{"formula": "Zr(H2PO4)(PO4)·2H2O", "sg": "P2_1, no. 4", "xc": "r2SCAN+rVV10", "me* [mₑ]": 5.40}
{"formula": "F6 Fe1 In1 Li1", "sg": "P4_2nm, no. 102", "xc": "r2SCAN+U", "me* [mₑ]": 0.60}
{"formula": "Np1 O3 Sc1", "sg": "Pnma, no. 62", "xc": "r2SCAN", "me* [mₑ]": 6.00}
{"formula": "Cs2CaCdAs2", "sg": "P-4m2", "xc": "r2SCAN+rVV10", "me* [mₑ]": 0.20}
{"formula": "Cl1 Cr1 Nd1 O4", "sg": "C2/m, no. 12", "xc": "r2SCAN", "me* [mₑ]": 2.70}
{"formula": "Br1 Cr1 Se1", "sg": "Pmmn, no. 59", "xc": "r2SCAN+rVV10", "me* [mₑ]": 0.62}
{"formula": "Ag2 As1 Cu1 Se4", "sg": "I-4, no. 82", "xc": "HSE06 with spin–orbit coupling", "me* [mₑ]": 0.08}
{"formula": "As1 O4 Sb1", "sg": "C2/c, no. 15", "xc": "r2SCAN", "me* [mₑ]": 0.89}
{"formula": "Ag2 F8 Sn1 Sr1", "sg": "P2/m, no. 10", "xc": "r2SCAN", "me* [mₑ]": 0.56}
{"formula": "Cs3 Tb1 Te6 Tm2", "sg": "C2/m, no. 12", "xc": "r2SCAN+rVV10", "me* [mₑ]": 0.44}
{"formula": "Cs2 F6 Mg1 V1", "sg": "Fm-3m, no. 225", "xc": "r2SCAN+U", "me* [mₑ]": 2.80}
{"formula": "C9H9CrNO7", "sg": "Cc, no. 9", "xc": "r2SCAN+rVV10", "me* [mₑ]": 4.20}